Simulation summary

Compound & Space group & System & Theory & Remark & Result & experimental value \\
\hline
Pt & Fm-3m & - & revTPSS & - & bulk modulus 291 GPa & bulk modulus 276.4 GPa (300 K) \\
BAl3As4 & Amm2 & (100) in-plane biaxial strain of +1.5% & GGA-PBEsol & doubtful: the gap is so narrow that the bands may be inverted & electron effective mass 0.10 electron masses & - \\